Calculations on the reaction HCl* → Cl* + H* on Si-terminated IrSi(011) (axes b < a < c) precovered with 8.9 Cl per nm² (slab area 1.57 × 10⁻¹⁴ cm² per cell) with harmonic transition-state theory on optB88-vdW//rev-vdW-DF2 (remark: the same calculation in rev-vdW-DF2 missed its lab check on clean surfaces' barriers) yield a log₁₀ of the forward rate constant k<sub>f</sub> (s⁻¹) at 200 °C of 8.3, a log₁₀ of the forward rate constant k<sub>f</sub> (s⁻¹) at 300 °C of 8.8, a log₁₀ of the forward rate constant k<sub>f</sub> (s⁻¹) at 400 °C of 9.1 and a base-10 logarithm of the per-site reverse rate constant in s⁻¹ at 300 °C and unit coverages of 5.6.

With r2SCAN+rVV10//rev-vdW-DF2, we obtain for the reaction AlI<sub>3</sub>* → AlI<sub>2</sub>* + I* on Al/Sc-terminated Al<sub>3</sub>Sc(111) precovered with 3.0 (Cp) per nm² (slab area 2.03 × 10⁻¹⁴ cm² per cell) (remark: the same calculation in rev-vdW-DF2 missed its lab check on clean surfaces' barriers; may include a further rebuilding of the surface; any barrier to entering the layer is left out) an apparent activation barrier, referenced to the gas-phase reactant of -0.59 eV.

Calculations on Mg on Al's site next to Mg on Al's site in α-Al2O3 (R-3c) (charge -1, spin 1/2, about C1 symmetry, nucleus: O with 3 Al at 1.84 to 1.92 Å and 1 Mg at 2.13 Å, 2.55 Å from the atom with the most spin) with DD-PBE0 on HSE06 geometries yield a ¹⁷O isotropic hyperfine coupling constant of -8.73 MHz, a ¹⁷O anisotropic hfi parameter (A∥ − a)/2 of -7.85 MHz, a ¹⁷O quadrupolar coupling constant C<sub>Q</sub> of 3.34 MHz and a Voronoi atomic spin population ρ of 0.042 electrons.

With PBEsol, we obtain for MgO:Cd (rock salt, 4 Cd_Mg in 16 f.u.) (one SQS supercell relaxed to zero stress, P1 symmetry, pseudocubic a ≤ b ≤ c) (remark: the same calculation in r2SCAN+rVV10 missed its lab check) a frequency of the soft mode polarized along a of 263 cm^-1, an ω<sub>soft</sub> (E ∥ b) of 284 cm^-1, a frequency of the c-polarised soft phonon of 261 cm^-1, a soft-mode fraction of the ionic dielectric tensor component ε<sub>ion</sub>,aa of 0.10, a soft-mode fraction of the ionic dielectric constant along b of 0.09 and a soft-mode dielectric strength normalised to the sum over all polar phonons (E ∥ c) of 0.21.

Calculations on an O atom (bonded to 1 Ga and 3 Zn; 3.18 Å from the defect) at an O vacancy holding one H (charge +1; as H on metal; the missing O was bonded to 3 Ga; nearest metals Ga at 1.9 Å, Ga at 2.4 Å, Ga at 2.8 Å, Zn at 2.9 Å and Zn at 3.4 Å) in a-GaZnO (Ga:Zn = 1:1) with r²SCAN (remark: not checked against measurements; a learned potential made the glass; without the cell's charged background, about 0.2 eV higher per unit of positive charge; with the core hole its sign may differ) yield an initial-state O 1s core-level shift (CLS) from the mean O binding energy in the defect-free film of 0.16 eV and a change in the atom's initial-state O 1s binding energy on introducing the defect of -0.30 eV.

Calculations on diffusion of the pair of substitutional W and a vacancy on Ni sites along the Σ5 (310)[001] symmetric tilt grain boundary in CsCl-type NiAl with RPBE (remark: not checked against measurements) yield a defect segregation energy, E<sub>seg</sub>, from the NiAl bulk to the boundary (negative for attraction) of -1.03 eV.

With ωB97M-V//ωB97X-D3(BJ), we obtain for the gas-phase dissociation SiCl3(hmds)⁻ → SiCl3⁻ + hmds (hmds: bis(trimethylsilyl)amido) (remark: not checked against measurements) a D(0 K) of 2.26 eV.

With r²SCAN, we obtain for LiTaO3 (R3c) (LiNbO3-type structure, in biaxial tension in (11-20), equal strains in the plane, free along its normal) (remark: past the first instability in r2SCAN) an in-plane normal stress along [1-100] at maximum stress (tension positive) of 11.4 GPa and an in-plane normal stress σ ⊥ [1-100] at σ<sub>max</sub> (+ for tension) of 22.7 GPa.

Calculations on C<sub>O</sub>-Sc<sub>Hf</sub> in HfZrO<sub>4</sub> (HZO) (Pc) (polar o-phase, alternating Hf/Zr (001) layers, q = +2, 3-coordinate O site, defect point group C1) with RPBE at r2SCAN's lattice yield a defect bond length d_C-O (shortest) of 1.367 Å.

Calculations on SiH3SiH2 adsorbed on Mo(321) precovered with 3.6 N(CH3)2 per nm² (1.11 nm² cell) with rev-vdW-DF2 (remark: an adsorbed state may be short-lived) yield a net QTAIM charge on the adsorbate of -0.61 e, a Δφ on adsorption of 0.26 eV and a highest unscaled harmonic adsorbate frequency ω<sub>max</sub> of 2126 cm^-1.

With RPBE on rescaled r2SCAN geometries, we obtain for a suspended (100)-oriented film, 1.22 nm in thickness, of PtAl (P2<sub>1</sub>3) (ordered adsorption of 4.2 O atoms per nm² on the upper surface of a film 10 atomic layers thick, both surfaces ending in Al/Pt and cut 0.92 Å above the next Al/Pt layer, current flow at 300 K along the in-plane <100> direction that conducts less) (remark: not checked against measurements) a ballistic Landauer conductance per unit width at μ − E<sub>F</sub> = -0.2 eV of 4.68 G₀/nm, a ballistic Landauer conductance per unit width at μ − E<sub>F</sub> = -0.1 eV of 4.38 G₀/nm, a ballistic Landauer conductance per unit width at μ − E<sub>F</sub> = +0.1 eV of 3.10 G₀/nm and a ballistic Landauer conductance per unit width at μ − E<sub>F</sub> = +0.2 eV of 3.29 G₀/nm.

With HSE06-D3(BJ)//r2SCAN+rVV10, we obtain for the reaction BCl3(g) → BCl2* + Cl* (dissociative adsorption) at the two atoms of the upper terrace's last dimer (bare Si and bare Si) on otherwise H-terminated Si(001)-(2×1) with rebonded SB steps (slab model with a 4.73 nm² lateral cell) (remark: r2SCAN+rVV10 missed its lab check on barriers; a bare dimer is flat rather than buckled in some state; a barrierless path may exist) an activation barrier relative to the adsorbed state of -0.01 eV, a relative energy of the transition state (zero = separated reactants) of -0.43 eV, a reverse barrier height E<sub>b</sub>,rev of 2.00 eV and an E<sub>a</sub>,overall (largest energy increase from any state to a later one) of 0.00 eV.

Calculations on an O atom (bonded to 2 Ga and 1 Zn; 2.20 Å from the defect) at an O vacancy (charge 0; the missing O was bonded to 3 Ga; nearest metals Ga at 1.6 Å, Ga at 1.7 Å, Ga at 2.1 Å, Zn at 2.8 Å and Ga at 3.0 Å) in a-GaZnO (Ga:Zn = 5:1) with r²SCAN (remark: such values missed their lab check; a learned potential made the glass) yield a ¹⁷O NMR quadrupolar coupling parameter C_Q of 4.60 MHz and a quadrupolar asymmetry of 0.57.

With PW6B95-D3(BJ)//ωB97X-D3(BJ), we obtain for the reactant complex of the gas-phase abstraction AlF3 + GeH3 → AlF2 + GeH3F (doublet) (remark: not checked against measurements) a ΔH_298 with respect to the isolated reactants of -40.2 kJ mol⁻¹.

With ωB97M-V//r2SCAN+rVV10, we obtain for the reaction OH* + EtOH → OEt* + H2O (surface group's replacement) on hydroxylated β-Ga<sub>2</sub>O<sub>3</sub>(010) with a terminal-OH coverage of 5.8 per nm² and a bridging-OH coverage of 5.8 per nm² (slab model with a 1.37 nm² lateral cell) (remark: not checked against measurements) an adsorption energy prior to reaction, negative for binding of -1.10 eV, an energy of the separated products relative to the separated reactants of -0.11 eV, a reaction energy from separated reactants to adsorbed products, before desorption of -0.67 eV and a product desorption energy of 0.56 eV.

Calculations on gaseous SbCl3(NHMe2) (name: trichloro(dimethylamine)antimony) with ωB97M-V//ωB97X-D3(BJ) yield a cation total energy change from the neutral's equilibrium geometry to its own (a weakly bound complex of fragments) of -1.08 eV and an E(anion, optimized) − E(anion, neutral geometry) of -1.49 eV.